At the ωB97M-V//ωB97X-D3(BJ) level, the gas-phase reaction HfCpCl3 + cyclo[OSiH2OSiH2OSiH2OSiH2] → Hf(OSiH2OSiH2OSiH2OSiH2Cl)CpCl2 (second reactant: a molecular model of a siloxane ring of four Si; surface modeled: silica) (remark: not checked against measurements) shows a ΔH of reaction at 298 K of -2.7 kJ mol⁻¹, a Gibbs free energy of the products relative to the reactants at 100 °C and 1 bar of 69.8 kJ mol⁻¹, a Gibbs free energy of the products relative to the reactants at 200 °C and 1 bar of 90.3 kJ mol⁻¹, a Gibbs free energy of the products relative to the reactants at 300 °C and 1 bar of 110.7 kJ mol⁻¹ and a Gibbs free energy of the products relative to the reactants at 400 °C and 1 bar of 131.1 kJ mol⁻¹.